SrNiZnSi (R3m, no. 160); SevenNet-l3i5 (machine-learned potential); ΔE$_f$: -0.41 eV atom⁻¹
Sr$_3$TaN$_3$ (Cmcm, no. 63); DD-PBE0; theoretical band gap E$_g$: 1.72 eV
RuNi7Si8 (Cm); revTPSS; electronic density of states near the Fermi level (within about 0.4 eV): 0.282 states/eV per atom
Y$_2$CoRu$_2$ (Immm, no. 71); DFT (r2SCAN); ΔE$_f$: -0.26 eV atom⁻¹
CoAg$_3$Ti$_3$Al (C222, no. 21); MACE-MPA-0 (machine-learned potential) (remark: doubtful: it relaxed to a cell whose proportions differ from the given one's by over 8%); ΔE$_f$: 0.05 eV atom⁻¹
Co3Pt (I4/mmm), -3% uniaxial strain along [001]; MACE-MPA-0 (machine-learned potential); mean atomic volume: 12.2 Å³/atom
Si$_2$H$_2$Cl$_4$ (P2$_1$/c, no. 14), at p = 6 GPa; rVV10; lowest optical phonon frequency at Γ (imaginary shown as negative): 61.51 cm-1
MgZnBiSbN4 (Pc); DFT (r2SCAN); 50th-percentile optical transition energy: 4.785 eV
CoNi$_2$Ga (P4/mmm, no. 123), -3% biaxial strain parallel to (001); hybrid DFT (HSE06); theoretical band gap E$_g$: 0.00 eV
Hf2CoAl4 (Cm); DFT (r2SCAN); ΔE$_f$: -0.26 eV atom⁻¹
AlB$_2$As$_3$ (P6$_3$mc, no. 186), at the lattice parameters of AlB$_2$P$_3$; DFT (PBEsol); reflectance R at λ = 589 nm: 30.74 %; n(589 nm): 3.449; extinction coefficient at 589 nm: 0.356; n(193 nm): 1.915; extinction coefficient at 193 nm: 3.229
Ag$_5$FCl$_4$ (I4/mmm, no. 139); DFT (PBEsol); mean atomic volume: 20.4 Å³/atom